DFT results

| compound | symmetry | theory | enthalpy of mixing ΔH_mix from the I-42d end members SiO2 and TiO2 [meV atom⁻¹] |
|---|---|---|---|
| titanium orthosilicate | I-4 | SevenNet-0 (machine-learned potential) | -16.40 |